Calculated properties

According to HSE06, NaLi7O8 in Imm2, #44 has a theoretical band gap of 5.37 eV.

According to PBEsol, the (311) surface of Rh3Ga in Pm-3m (11.4 Å film) has a theoretical band gap of 0.00 eV.

According to HSE06+D3, a two-dimensional crystal of HfZr3Se8 in R-3m, #166 (3-layer stack) has a theoretical band gap of 1.01 eV.

At the HSE06 level, a (001) film of EuVO4 (about 11 Å thick, with Se for the outermost O) (remark: doubtful: the run may have ended in a false, metastable or unconverged electronic or spin state) shows a theoretical band gap of 0.00 eV.